When an inhibitor layer of FC6H4NH2 (bound by FC6H4NH2 + OH* → C6H5NF* + H2O) on amorphous HfO2 with 6.7 OH per nm² (1.19 nm² cell) is calculated with optB88-vdW//r²SCAN+rVV10 (remark: r2SCAN+rVV10 missed its lab check on layers' densities and losses; one patch of a glass that a learned potential made), the saturation density of molecules, until sites are exhausted or further molecules bind over 0.5 eV more weakly than the first is 4.2 molecules per nm². We ran r²SCAN+rVV10 on an inhibitor layer of benzenethiol (bound by PhSH → C6H5S* + ½ H2) on bare W(110) (1.48 nm² cell) (remark: this method missed its lab check on layers' densities and losses) and found that its saturation density of molecules, until sites are exhausted or further molecules bind over 2.0 eV more weakly than the first is 2.0 molecules per nm².